First-principles data

formula; symmetry; system; experiment; method; remark; result
CuPO₃; P2₁2₁2₁; -; -; r²SCAN; -; bulk elastic modulus 13 GPa
ZnCo₂Se₄; Fd3̄m; -; -; r²SCAN+rVV10; -; bulk elastic modulus 99 GPa
MoBe₄C₃; P6₃/mmc; -; -; r²SCAN; -; formation energy per atom -0.3 eV/atom
Hf₃Mo₄S₁₄(101̄3); P312; -; -; r²SCAN+rVV10; may be polar; E_surf 1.0 J m-2
Be₁₆BC₇; P4/mmm; -; -; r²SCAN; -; bulk elastic modulus 198 GPa
Cs5NiO2(O2)2; P1; temperature: 300; -; Boltzmann equation in r²SCAN+U; without scattering by spins; "average κ_lat (r2SCAN+U, 300 K) 1.17 W/(m·K); lowest directional κL at 300 K (r2SCAN+U, phonon BTE) 0.43 W/(m·K); r2SCAN+U Boltzmann-transport phonon thermal conductivity anisotropy factor (highest/lowest direction) at T = 300 K 5.90"
Ba2YNbO6; I4/m; -; Ba2YNbO6 (Fm-3m): density 6.11 g/cm³; r²SCAN; -; "volumetric mass density 6.08 g/cm3; ΔE vs. competing phases -69 meV atom⁻¹; crystal binding energy relative to isolated atoms 6.56 eV/atom"
Nb₂VC₂; C2/m; -; -; r²SCAN; -; bulk resistivity at room temperature 26 μΩ-cm
HfW3O8; P3m1; temperature: 300; -; Boltzmann equation in PET-MAD, on a structure that the potential relaxed and DFT didn't; -; "mean LTC at 300 K (phonon Boltzmann equation, machine-learned force field) 14.41 W/(m·K); phonon thermal conductivity in the direction of highest conductivity at 300 K from Boltzmann transport calculations with an ML potential 15.97 W/(m·K); lattice thermal conductivity along the least conductive direction at 300 K (BTE, machine-learned potential) 11.30 W/(m·K); ratio of κL along the most conductive direction to that along the least conductive at 300 K (Boltzmann transport, ML interatomic potential) 1.41; average isotopically pure lattice thermal conductivity at 300 K (BTE, machine-learning potential) 14.59 W/(m·K); mean ratio of phonon linewidth to phonon frequency at 300 K from the Boltzmann equation with MLIP force constants 0.79 %"
PbHf(BO3)2; R-3; -; -; r²SCAN; -; magnetic moment 0.0 μ_B/atom
Ge4Si3H2Se3Cl6; P21/c; -; -; r²SCAN+rVV10; -; magnetic moment 0.0 μ_B/atom
Cs₂GeO₃ (caesium metagermanate); C2/m; (110) facet; -; r²SCAN; -; E_surf 0.3 J m-2
Cu₅Si₃(202̄1); P6₃/mcm; -; -; r²SCAN; perhaps lowered by a distortion; E_surf 0.5 J m-2
HfNb5AlSn; Pmm2; -; -; r²SCAN; -; "volumetric mass density 8.85 g/cm3; ΔE vs. competing phases 64 meV atom⁻¹; crystal binding energy relative to isolated atoms 5.87 eV/atom; total DOS at the Fermi energy 1.42 per eV per atom"
CdGaAsS; Pmm2; -; -; HSE06; -; formation energy per atom -0.6 eV/atom
Co₄Zn₉; I4̄3m; -; -; r²SCAN, Reuss's bound at 300 K; -; r2SCAN Reuss-averaged bulk modulus at 300 K 109.1 GPa
ordered Cd₀.₂₅Zn₀.₇₅Sb₂; P2₁; -; -; r²SCAN+rVV10; -; mean atomic volume 32 A^3/atom
Y₇ZrW₄N₁₆; Pm; -; -; r²SCAN; -; "volumetric mass density 6.57 g/cm3; ΔE vs. competing phases 42 meV atom⁻¹; crystal binding energy relative to isolated atoms 6.56 eV/atom; total DOS at the Fermi energy 0.20 per eV per atom"
Sr4BeSi3B2O14; P-421m; no spin; -; r²SCAN; -; formation energy per atom -3.1 eV/atom
wurtzite-derived Zn₃WN₄(010); -; -; -; r²SCAN; -; E_surf 1.0 J m-2
CaPb₄Se₅; P4/nmm; -; -; Boltzmann equation in r²SCAN+rVV10; -; "r2SCAN Boltzmann-transport lattice thermal conductivity anisotropy (highest/lowest direction) at 300 K 1.79; worst-direction phonon thermal conductivity kph at 300 K (Boltzmann transport, r2SCAN) 0.95 W/(m·K); mean phonon Γ/ω at 300 K (r2SCAN BTE) 6.31 %; BTE-calculated mean phonon thermal conductivity κph at 300 K using the r²SCAN functional 1.46 W/(m·K)"
Ti2Mo2N3; I4/mmm; -; -; r²SCAN; -; "volumetric mass density 7.32 g/cm3; ΔE vs. competing phases 76 meV atom⁻¹; crystal binding energy relative to isolated atoms 6.19 eV/atom; total DOS at the Fermi energy 0.37 per eV per atom"
AgCu₂Sc₃Se₆; C2/m; -; -; HSE06; -; theoretical band-gap energy 1.7 eV
Ag₃PS₄ (silver orthothiophosphate); I4̄2m; (110) facet; -; r²SCAN; -; E_surf 0.3 J m-2
1T-hafnium(IV) selenide; -; -; -; vdW-DF-cx; -; magnetic moment 0.0 μ_B/atom
CsAgTe; C2/m; -; -; HSE06; -; theoretical band-gap energy 1.6 eV
Na2Ni3O7; P-1; -; -; r²SCAN+U+rVV10; -; mean atomic volume 11 A^3/atom
Li₅Pd₄Pt; P6̄m2; -; -; r²SCAN; -; formation energy per atom -0.5 eV/atom
PbHgS; P2₁/m; temperature: 600, bands: hse06, doping: 20; -; Boltzmann transport at a constant relaxation time (r²SCAN's bands fitted to HSE06's, with spin-orbit coupling); -; "Seebeck coefficient at 600 K and an electron concentration of 10²⁰ cm⁻³ in the constant relaxation time approximation -199 uV/K; transport effective mass of electrons for n = 10²⁰ cm⁻³ at 600 K 0.36 m_0; complexity factor Nv*K* at an electron doping level of 10²⁰ cm⁻³ and T = 600 K 4.8; doping-optimized n-type power factor at 600 K for a 10 fs scattering time 65.9 μW/(cm K²); maximum n-type power factor along the best axis at 600 K (τ = 10 fs) 87.5 μW/(cm K²); thermoelectric power factor (PF) anisotropy ratio, best/worst axis, with electron doping optimized for the best axis (T = 600 K) 2.1"
PbSb₃OSe₄F; C2/m; -; -; HSE06+D3; -; theoretical band-gap energy 1.2 eV
CaN2; R-3m; -; -; vdW-DF3-opt2; -; mean atomic volume 15 A^3/atom
Pt₁₀Zn₇Ga₃(001); Pmm2; -; -; r²SCAN; -; E_surf 1.4 J m-2